DFT results

| formula | space group | system | theory | remark | result |
|---|---|---|---|---|---|
| TiWHf2O8 | Pm | N atom occupying an O lattice site (NO) (site 6 of 8), 1/16 substitution | HISS | - | net spin magnetization integrated over the cell 1 μ_B; largest atomic spin magnetic moment 0.568 μ_B |
| Co2Ca3O6 | R-3c | Pt atom occupying a Co lattice site (PtCo) (site 1 of 2), 1/8 substitution | AK13 | - | net spin magnetization integrated over the cell 11 μ_B; largest atomic spin magnetic moment 2.798 μ_B |
| Sr2MnTe2F2 | P-4m2 | Bi substituting for Mn, 1 in 4 | r2SCAN+rVV10 | - | net spin magnetization integrated over the cell 4 μ_B; largest atomic spin magnetic moment 4.459 μ_B |
| NiIrBa2O6 | Fm-3m | Cu atom occupying a Ni lattice site (CuNi), 1/4 substitution | TASK | - | net spin magnetization integrated over the cell 19 μ_B; largest atomic spin magnetic moment 1.754 μ_B |
| TiZr3O8 | Fmm2 | Y atom occupying a Zr lattice site (YZr) (4-fold site), 1/6 substitution | LAK | - | net spin magnetization integrated over the cell 1 μ_B; largest atomic spin magnetic moment 0.137 μ_B |
| Rb2MgMnF6 | Fm-3m | Au substituting for Mg, 1 in 4 | r2SCAN+rVV10 | - | net spin magnetization integrated over the cell 19 μ_B; largest atomic spin magnetic moment 4.456 μ_B |
| Zn3Se2Te | C222 | Fe atom occupying a Zn lattice site (FeZn) (next to 3 Se and 1 Te), 1/12 substitution | r2SCAN | - | net spin magnetization integrated over the cell 4 μ_B; largest atomic spin magnetic moment 3.430 μ_B |
| Al2MgGeN4 | I-42m | neutral Al vacancy (VAl), 40-atom host supercell | PBEsol+SOC | - | net spin magnetization integrated over the cell 3 μ_B; largest atomic spin magnetic moment 0.417 μ_B; magnitude of the largest atomic orbital magnetic moment 0.000 μ_B |
| NaRb2AsF6 | Fm-3m | neutral As vacancy (VAs), 40-atom host supercell | r2SCAN | - | net spin magnetization integrated over the cell 1 μ_B; largest atomic spin magnetic moment 0.296 μ_B |
| V4O3F5 | Imm2 | Zr atom occupying a vanadium lattice site (Zr_V) (next to 3 F and 3 O), 1/12 substitution | SOGGA | - | net spin magnetization integrated over the cell 26 μ_B; largest atomic spin magnetic moment 2.427 μ_B |
| ZnMgO2 | Pmm2 | neutral Zn vacancy (VZn) (site 1 of 3), 32-atom host supercell | PBEsol | - | net spin magnetization integrated over the cell 2 μ_B; largest atomic spin magnetic moment 0.345 μ_B |
| 1T-titanium disulfide | - | Mo atom occupying a Ti lattice site (MoTi), 1/9 substitution | LDA | doubtful | net spin magnetization integrated over the cell 0.419 μ_B; largest atomic spin magnetic moment 0.182 μ_B |
| Al3NP2 | P6_3mc | neutral Al vacancy (VAl) (next to 4 P), 48-atom host supercell | PBEsol+D3 | doubtful | net spin magnetization integrated over the cell 0.193 μ_B; largest atomic spin magnetic moment 0.050 μ_B |
| LiCsI2 | P4/nmm | neutral I interstitial (I_i), 64-atom host supercell | AM05 | - | net spin magnetization integrated over the cell 1 μ_B; largest atomic spin magnetic moment 0.409 μ_B |
| tantalum tetratelluride (TaTe4) | C2/c | Mn atom occupying a Ta lattice site (MnTa), 1/6 substitution | r2SCAN | - | net spin magnetization integrated over the cell 3.927 μ_B; largest atomic spin magnetic moment 3.824 μ_B |
| K2Mn3S4 | P2/c | neutral Mn vacancy (site 2 of 2), 36-atom cell | r2SCAN | not the ground state | net spin magnetization integrated over the cell 53 μ_B; largest atomic spin magnetic moment 4.329 μ_B |
| titanite-type AlCaSiO4F | - | Bi atom occupying a Si lattice site (BiSi), 1/4 substitution | MVS | - | net spin magnetization integrated over the cell 0.998 μ_B; largest atomic spin magnetic moment 0.217 μ_B |
| AlCoMn2 | F-43m | Re atom occupying a Co lattice site (ReCo), 1/8 substitution | AM05 | doubtful: the moment doesn't fit the electron count, so bands are partly filled on this k-mesh | net spin magnetization integrated over the cell 54.42 μ_B; largest atomic spin magnetic moment 3.075 μ_B |
| Zn5MgTe6 | P3m1 | Au atom occupying a Zn lattice site (AuZn) (site 2 of 5), 1/15 substitution | TASK | doubtful | net spin magnetization integrated over the cell 0.333 μ_B; largest atomic spin magnetic moment 0.057 μ_B |
| In2YKCl6 | R3 | neutral In vacancy (VIn) (site 2 of 2), 30-atom host supercell | PBEsol | - | net spin magnetization integrated over the cell 1 μ_B; largest atomic spin magnetic moment 0.364 μ_B |
| Mg3Pb4S3Se4 | Cm | As substituting for Se (site 4 of 4), 1 in 12 | LDA | doubtful: the moment doesn't fit the electron count, so bands are partly filled on this k-mesh | net spin magnetization integrated over the cell 0.534 μ_B; largest atomic spin magnetic moment 0.166 μ_B |
| GaAlAs2 | P3m1 | neutral Al vacancy (site 2 of 3), 48-atom cell | r2SCAN+D3(BJ)-ATM | doubtful: the moment doesn't fit the electron count, so bands are partly filled on this k-mesh | net spin magnetization integrated over the cell 1.14 μ_B; largest atomic spin magnetic moment 0.262 μ_B |
| Bi2Na2KRb3 | P3m1 | Se atom occupying a Bi lattice site (SeBi) (site 1 of 2), 1/8 substitution | PBEsol | doubtful | net spin magnetization integrated over the cell 0.232 μ_B; largest atomic spin magnetic moment 0.009 μ_B |
| post-perovskite MgGeO3 | Cmcm | Mn substituting for Ge, 1 in 6 | PBEsol | - | net spin magnetization integrated over the cell 3 μ_B; largest atomic spin magnetic moment 2.503 μ_B |
| thortveitite-type manganese pyrophosphate | C2/m | Fe atom occupying a Mn lattice site (FeMn), 1/8 substitution | r2SCAN | not the ground state | net spin magnetization integrated over the cell 39 μ_B; largest atomic spin magnetic moment 4.414 μ_B |
| LaSi2TaO8 | I-4 | Cl atom occupying an O lattice site (ClO) (site 2 of 2), 1/32 substitution | r2SCAN | - | net spin magnetization integrated over the cell 1 μ_B; largest atomic spin magnetic moment 0.367 μ_B |
| Al4GaInP6 | P3m1 | neutral Al vacancy (VAl) (site 4 of 4), 48-atom host supercell | r2SCAN+D4 | doubtful: the moment doesn't fit the electron count, so bands are partly filled on this k-mesh | net spin magnetization integrated over the cell 1.223 μ_B; largest atomic spin magnetic moment 0.370 μ_B |
| monoclinic CaGe2O5 | - | Au atom occupying a Ge lattice site (AuGe) (4-fold site), 1/8 substitution | r2SCAN+D3(BJ)-ATM | - | net spin magnetization integrated over the cell 1 μ_B; largest atomic spin magnetic moment 0.240 μ_B |
| VCaNaO4 | Cmcm | Sn atom occupying a vanadium lattice site (Sn_V), 1/4 substitution | PBEsol | doubtful: two programs disagree under PBEsol | net spin magnetization integrated over the cell 1 μ_B; largest atomic spin magnetic moment 0.286 μ_B |
| Al2Ag2S3Se | C2 | Sb atom occupying a S lattice site (SbS) (site 1 of 2), 1/12 substitution | DSH | - | net spin magnetization integrated over the cell 1 μ_B |
| FeLiSiO4 | Pc | neutral O vacancy (VO) (site 3 of 4), 28-atom host supercell | r2SCAN+rVV10 | - | net spin magnetization integrated over the cell 20 μ_B; largest atomic spin magnetic moment 3.900 μ_B |
| wadsleyite (Mg2SiO4) | Imma | Fe substituting for Mg (site 2 of 3), 1 in 16 | optB88-vdW | - | net spin magnetization integrated over the cell 4 μ_B; largest atomic spin magnetic moment 3.530 μ_B |